{"compound": "hydroxylated monoclinic HfO₂(1̄11) surface (2.3 terminal OH/nm², 2.3 bridging OH/nm²)", "system": "C atom (bonded to 3 H and C; one of 3 alike) of intact adsorbed (2,4-dimethylpentadienyl)(ethylcyclopentadienyl)ruthenium, coverage 0.76 per nm²", "method": "r2SCAN+rVV10", "min. C-H bond distance [Å]": 1.09, "longest C–H bond length [Å]": 1.10, "bond distance R(C–C) [Å]": 1.50, "height above the topmost non-hydrogen atom of the adsorbate-free surface [Å]": 2.1}
{"compound": "adsorbate-free Rh(111)", "system": "C atom (in C2H5; bonded to 3 H and C; one of 2 alike) of reacted GaEt3 (split into C2H5Ga (on Rh) and 2 × C2H5 (on Rh)), coverage 1.01 per nm²", "method": "r2SCAN+rVV10", "remark": "other products may be lower", "min. C-H bond distance [Å]": 1.09, "longest C–H bond length [Å]": 1.11, "bond distance R(C–C) [Å]": 1.52, "height above the topmost non-hydrogen atom of the adsorbate-free surface [Å]": 2.8}
{"compound": "Mo(110), with half a layer of O in threefold hollows (2×1)", "system": "C atom (bonded to 3 H and C; 2.5 Å above the adsorbate-free surface's top heavy atom; one of 2 alike) of intact adsorbed AlEt3, coverage 0.89 per nm²", "method": "r2SCAN+rVV10", "remark": "at best metastable, as a reacted form is lower", "min. C-H bond distance [Å]": 1.09, "longest C–H bond length [Å]": 1.10, "bond distance R(C–C) [Å]": 1.53}
{"compound": "amorphous SiO2 with 4.1 OH per nm²", "system": "C atom (in C12H33HfN4; bonded to 2 H, N and C; C-N 1.46 Å, C-C 1.53 Å; one of 3 alike) of reacted Hf(NEtMe)4 (turned into C12H33HfN4 (with H from the slab, on O)), coverage 0.69 per nm²", "method": "r2SCAN+rVV10", "remark": "one small patch, and a learned potential made the glass; the surface is metastable, as it has a lower form; other products may be lower", "min. C-H bond distance [Å]": 1.09, "longest C–H bond length [Å]": 1.10, "height above the topmost non-hydrogen atom of the adsorbate-free surface [Å]": 3.0}